Calculations on an H atom (neighbours Zn at 1.70 Å (which has 3 O), In at 1.91 Å (5 O); nearest O at 2.71 and 2.74 Å) at an O vacancy holding one H (charge -1; as H on metal; the missing O was bonded to 1 In, 1 Ga and 1 Zn; nearest metals Zn at 2.0 Å, In at 2.1 Å, Ga at 2.2 Å, Ga at 2.6 Å and Ga at 2.9 Å) in amorphous InGaZnO4 with r2SCAN (remark: such values missed their lab check, which had only other elements; a learned potential made the glass; it may ionize in a larger cell; metals trap two of the electrons, and in HSE06 such forms are almost never as stable as charge +1) yield a C_Q (e²qQ/h) of ²H of 0.065 MHz and an electric field gradient asymmetry parameter of 0.19.